DFT results

We ran r2SCAN+rVV10 on initially bare Al(110), after adsorbing 13.3 H per nm² (0.90 nm² cell) (remark: a rebuilt layer, which a real surface needn't reach; from a provisional projection) and found that its mean ICOHP of the intact Al–Al back bonds before modification, for surface Al bonded to 1 H of the added atoms is -1.96 eV and its average back-bond ICOHP to Al after surface modification (unbroken bonds, surface Al with 1 added H) is -1.89 eV.
We ran r2SCAN+rVV10 on the surface of amorphous Al2O3, initially clean, with HCl adsorbed at an areal density of 14.4 nm⁻² (1.11 nm² surface cell) (remark: a rebuilt layer, which a real surface needn't reach; from a provisional projection; one patch of a glass that a learned potential made) and found that its mean pre-modification ICOHP of the unbroken back bonds to Al for a lifted surface O atom that binds 1 added H is -6.35 eV and its ⟨ICOHP⟩ of intact O–Al back bonds after modification (lifted surface O carrying 1 added H) is -5.22 eV.